* O interstitial near the amorphous HfO<sub>2</sub>/amorphous In<sub>2</sub>O<sub>3</sub> interface, amorphous In<sub>2</sub>O<sub>3</sub> side of interface 1, depth 1.0 Å, bound to 1 Hf and 2 In in the +2 charge state, 2 Hf and 2 In in the -2 state: HSE06 (remark: one site in one model; the defect moves or rebonds away from this site; its depth differs with its charge) net spin polarization N↑ − N↓ in charge state -2 0.00 μ_B, shortest bond length of the O atom, to In, charge state -2 2.169 Å, IAO-based partial atomic charge on O at total charge -2 -0.81 e
* the aqueous cleavage of the Al-P bond of Al(OH)2(H2O)-PH2 (a cluster model of AlP) by water, 3 further explicit waters, in pure water, hydrolysis: LC-ωPBE-D3(BJ)/SMD//B3LYP-D4 (remark: this method missed its lab check; the metal has fewer neighbors than in many solids, so may react far more easily than its film; the metal may hold too few waters; ωB97M-V's barriers on metals are below measured ones) Δ‡G at 25 °C (greatest increase from the reactants or any preceding local minimum) 57.0 kJ/mol, log10(k<sub>Eyring</sub>/s⁻¹) per bond at 25 °C in pure water 2.8
* amorphous InGaZnO<sub>4</sub> network, reaction Ga-O + CH3OH → Ga-OCH3 + H-O of one molecule with one Ga-O bond, at the bond site of the lowest-energy saddle point identified: r2SCAN on r2SCAN+rVV10 geometries (remark: barely checked against measurements; a learned potential made the glass; probably about 0.2 eV too low, to judge by coupled cluster on molecules; the search is unsure in glasses with a metal; the molecule may have easier ways to react; includes the molecule's move from another atom, where it may react more easily) activation barrier ΔE‡ referenced to the molecule's most stable precursor state at the bond 0.21 eV
* intermediate in the insertion MoI<sub>4</sub>(g) + SiF<sub>2</sub>(g) → Mo(SiF<sub>2</sub>I)I<sub>3</sub>(g), triplet, with both the old and the new bonds, off the path: PBE0-D3(BJ)//ωB97X-D3(BJ) (remark: not checked against measurements) H<sub>rel</sub> (298 K, separated reactants as zero) -95.6 kJ/mol
* borophosphosilicate glass with three B and two P to 14 Si (modelled as Si28B6P4O75), reaction B-O + CH3OH → B-OCH3 + H-O of one molecule with one B-O bond, at one 1.37 Å bond picked for a low transition state, with the attacked B bonded to 3 O, and the leaving O to 1 B and 1 Si at an angle of 125° to the bond, at the transition state: r2SCAN+rVV10 (remark: the glass is a bond-switching model) imaginary vibrational frequency with the remaining glass atoms frozen 1130 cm⁻¹, internuclear distance r between the attacked boron and the leaving oxygen 1.61 Å, internuclear distance r between the attacked boron and the oxygen of the attacking molecule 1.51 Å, distance between the O of the molecule and the transferred H 1.29 Å, internuclear distance r from the migrating H to the leaving-group O 1.18 Å
* subsurface interstitial O under the Si-terminated ZrSi2(021) surface, axes c < a < b, the most weakly bound atom of an adsorbed layer of 4.9 O atoms/nm² (3 per cell), with the others left on the surface, most stable site up to 2.58 Å deep: rev-vdW-DF2 largest shift in a host atom's position caused by all oxygen atoms in the cell 0.50 Å, total host strain energy E<sub>strain</sub> from all O atoms in the cell 1.46 eV
* bare Rh(111) surface, ordered monolayer of the amine C18H39N (R-NH2 → RNH2*, R = octadecyl), Γ = 4.02 molecules nm⁻², 1/cell: optB88-vdW on rev-vdW-DF2 geometries (remark: this kind of calculation missed its lab check; such changes were mostly too negative; noisy by about 0.05 eV) overlayer-induced change in work function ΔW -2.87 eV
* the reaction SiH3N(CH3)2* → N(CH3)2* + SiH3* on Ni-terminated δ-Ni2Si(100) (axes b < a < c) precovered with 5.7 CO per nm², 1.05 nm² cell: RPBE//rev-vdW-DF2 (remark: the layer rearranges into a higher form than its reference, and a lower one may exist; only an estimate, as no saddle converged) E<sub>TS</sub> relative to the gas-phase reactant 1.12 eV, change in transition-state energy from the clean surface, with both energies relative to the gas 1.22 eV
* Si(111)–CH<sub>3</sub> (one Si–CH<sub>3</sub> bond on each surface Si), surface C atom (bonded to 3 H, and to C of the adsorbate; 2.5 Å above the adsorbate-free surface's top heavy atom) beside reacted C2H4 (turned into C3H7 (with CH3 from the slab, on Si)), surface coverage 0.87 nm⁻²: HSE06 ΔSCF on r2SCAN+rVV10 geometries (remark: other products may be lower) C 1s binding energy (referenced to the vacuum level of the adsorbate-free surface, calibrated to one measured line) 289.26 eV
* h-boron nitride (P6<sub>3</sub>/mmc), substitutional beryllium impurity at the boron site adjacent to a vacancy on the nitrogen sublattice, at the measured lattice, charge -1, spin 1/2, about C2v symmetry, nucleus: B with 2 N at 1.47 to 1.52 Å, with the most spin, mean of 2 alike: HSE06 (remark: in a test radical the isotropic part was over 25% off the all-electron value) smallest-magnitude principal value of the ¹¹B hyperfine tensor -3.24 MHz, intermediate-magnitude principal value of the ¹¹B hyperfine tensor -4.55 MHz, ¹¹B hyperfine tensor eigenvalue of largest magnitude 47.1 MHz, core spin-polarisation contribution to the ¹¹B Fermi contact term -23.7 MHz
* amorphous indium-zinc oxide (1:1 In:Zn), Zn atom (bonded to 4 O at 1.94 to 2.02 Å), undefected host, quenched structure no. 6: HSE06 on r2SCAN geometries (remark: such values missed their lab check; a learned potential made the glass) nuclear quadrupole coupling constant C_Q of ⁶⁷Zn 19.4 MHz
* amorphous indium-zinc oxide (1:5 In:Zn), O atom (neighbours Zn at 1.93 Å (which has 4 O), Zn at 1.97 Å (4 O), Zn at 1.98 Å (4 O), Zn at 2.04 Å (4 O)), quenched structure 3, no defects, broadening of 1 eV, energy axis shifted so the ZnO peak matches experiment: r2SCAN with half a core hole (remark: not checked against measurements; a learned potential made the glass) absorption cross-section at the only O K-edge peak 1.15 Mb
* CaTiO<sub>3</sub>-based perovskite alloy with 2 Nd on the Ca sublattice and 2 Al on the Ti sublattice per 8 formula units, single SQS, unstressed, space group Pm: r2SCAN+rVV10 (remark: not checked against measurements) Ca effective coordination number 8.1, maximum Ca displacement from the ideal position 0.28 Å, average Ti bond length 1.946 Å, minimum bond length around Ti 1.887 Å, Ti effective coordination number 5.9, maximum Ti displacement from the ideal position 0.07 Å
* aqueous equilibrium [Ag(C2H4NO2)(H2O)3] + C2H4NO2⁻ ⇌ [Ag(C2H4NO2)2]⁻ + 3 H2O, ligand, in any protonation state: glycinate: PBE0-D3(BJ)/SMD//B3LYP-D4 with no outer waters (remark: the same calculation in ωB97M-V/SMD missed its lab check; the method's mean absolute error on like measurements is 10.0 log units) log10 K<sub>assoc</sub> at T = 25 °C 9.6
* polar o-ZrO<sub>2</sub> co-doped on the cation sublattice with Si (3.12%) and Ti (3.12%), no applied stress, one SQS realization with cell contents Zr<sub>30</sub>SiTiO<sub>64</sub>: HSE06 (remark: the polar phase is strongly distorted; linear only in small fields) orientationally averaged static dielectric constant, clamped cell 35.0, clamped static relative permittivity along a (long axis) 20.0, static relative permittivity ε<sub>r</sub> along the b axis at constant strain 34.5, κ along the polar axis c (static, fixed strain) 50.5
* bare Pd(111) surface, ordered monolayer of the thiol C6H6S (R-SH → RS* + ½ H2, R = phenyl), Γ = 4.36 molecules nm⁻², 2/cell: optB88-vdW on rev-vdW-DF2 geometries (remark: this kind of calculation missed its lab check; r2SCAN+rVV10's magnetism here may be an artefact; such changes were mostly too negative; noisy by about 0.05 eV) overlayer-induced change in work function ΔW -1.81 eV
* 4H-silicon carbide (P6<sub>3</sub>mc), interstitial carbon adjacent to an oxygen interstitial, M<sub>tot</sub> = 1 μ_B at q = -1, M<sub>tot</sub> = 0 μ_B at q = -2: HISS (remark: such values missed their lab check) vertical photoionisation energy for electron release from charge state -2 1.30 eV, photon energy of vertical emission on hole capture at charge -2, if radiative 2.38 eV
* a-HfO<sub>2</sub> and a-SiO<sub>2</sub> between two TiN(001) electrodes (+1.7 O/nm²), N atom (bonded to 6 Ti at 2.09 to 2.17 Å; 2.9 Å from the defect's centre; 2.1 Å into the electrode from the electrode's outer plane against the amorphous HfO2) at O on N's site (in the electrode's outer plane against the amorphous HfO2) in a stack: r2SCAN ΔSCF (remark: atoms' shifts narrowly missed their lab check; one small model of the interface; the stack has a lower, rebuilt form) change in the same atom's N 1s binding energy on introducing the defect 0.08 eV
* amorphous form of Ga<sub>2</sub>O<sub>3</sub>, Ga atom (bonded to 4 O; to 5 O without the defect; 2.05 Å from the defect) at an O vacancy (charge 0; the missing O was bonded to 3 Ga; nearest metals Ga at 1.6 Å, Ga at 1.8 Å, Ga at 2.1 Å, Ga at 3.1 Å and Ga at 3.3 Å): r2SCAN (remark: such values missed their lab check; a learned potential made the glass) quadrupole interaction constant C_Q of the ⁷¹Ga nucleus 20.1 MHz, quadrupolar asymmetry 0.55
* polar orthorhombic (Pca21) Hf0.5Zr0.5O2 with Y on 12.5% of the cation sites and compensating vacancies on 3.12% of the O sites, clamped to the polar phase's (001) plane at +2% biaxial strain, in its own lowest orientation, one quasi-random Hf14Zr14Y4O62 cell: r2SCAN+rVV10 volume per cation site 34.86 Å3, average biaxial film stress σ<sub>f</sub> (compressive negative) 5.1 GPa
* amorphous indium-gallium oxide (3:1 In:Ga), O atom (bonded to 3 In at 2.05 to 2.13 Å), undefected host, quenched structure no. 6: r2SCAN (remark: such values missed their lab check; a learned potential made the glass) nuclear quadrupole coupling constant C_Q of ¹⁷O 4.76 MHz, quadrupolar asymmetry 0.27
* F-terminated m-HfO<sub>2</sub>(-111) (18.3 F nm⁻²), surface Hf atom (bonded to 3 O and 4 F, and to O of the adsorbate; 2.2 Å below the adsorbate-free surface's top heavy atom) beside intact adsorbed dicobalt hexacarbonyl tert-butylacetylene, surface coverage 0.76 nm⁻²: r2SCAN on r2SCAN+rVV10 geometries (remark: the surface is metastable, as it has a lower form; a bond of the surface opens; less sure, as electrons probably drifted into a level that the hole pulls down) Bader charge of Hf with the core hole (hole charge included) 2.80 e
* amorphous Ga-Zn oxide (Ga:Zn = 1:1), O atom (bonded to 2 Ga and 2 Zn at 1.88 to 2.12 Å), defect-free, quenched sample 4: r2SCAN (remark: such values missed their lab check; a learned potential made the glass) nuclear quadrupole coupling constant C_Q of ¹⁷O 3.59 MHz, quadrupolar asymmetry 0.48
* (111) face of β-PbF<sub>2</sub>, ligand transfer F* + SiHCl(CH3)2 → Cl* + SiHF(CH3)2, which hands Cl to a top Pb atom (originally bonded to 7 F), A = 1.35 nm² per surface cell: RPBE//r2SCAN+rVV10 (remark: r2SCAN+rVV10 missed its lab check on barriers) reaction barrier with respect to the adsorbed reactant 0.56 eV, apparent activation barrier relative to the separated reactants 0.84 eV